DFT results

Crystal; Space group; Case; Method; Remark; Isotropic ⁶⁹Ga hyperfine coupling a [MHz]; Axial ⁶⁹Ga hyperfine coupling b (A∥ = a + 2b) [MHz]
gallium mononitride; -; F-for-N substitution, charge +1, spin 1/2, about Cs symmetry, nucleus: Ga with 3 N at 1.95 Å, with the most spin; DD-PBE0 on HSE06 geometries; "this charge is never the stable one; the isotropic part lacks core polarization"; 1725; 82.3
monoclinic indium gallium zinc oxide; P2/m, #10; complex of a Mg-for-Zn substitution and a F interstitial, Ga and Zn ordered in rows, charge 0, spin 1/2, about C1 symmetry, nucleus: Ga with 4 O at 1.81 to 1.86 Å, 1.81 Å from the atom with the most spin; DD-PBE0 on HSE06 geometries; "a lower, rearranged state exists; the isotropic part lacks core polarization"; -80.6; 0.49
gallium monophosphide; -; Ga-site vacancy, charge -2, spin 1/2, about C3v symmetry, nucleus: Ga with 4 P at 2.36 to 2.39 Å, 2.36 Å from the atom with the most spin, mean of 3 alike; DD-PBE0 on HSE06 geometries; the isotropic part lacks core polarization; -34.2; 2.63
gallium monoarsenide; -; Cl-for-As substitution, charge +1, spin 1/2, about C3v symmetry, nucleus: Ga with 3 As at 2.45 to 2.46 Å, with the most spin; DFT-HSE06; "this charge is never the stable one; the isotropic part lacks core polarization"; 2258; 78.7
beta-gallium sesquioxide; -; complex of a Ga-site vacancy and a H interstitial, charge -1, spin 1/2, on the Ga site with 4 O at a mean 1.84 Å, about Cs symmetry, nucleus: Ga with 6 O at 1.92 to 2.09 Å, 1.98 Å from the atom with the most spin, mean of 2 alike; r2SCAN on HSE06 geometries; "the isotropic part lacks core polarization; in a test radical the isotropic part was over 25% off the all-electron value"; -89.8; -0.83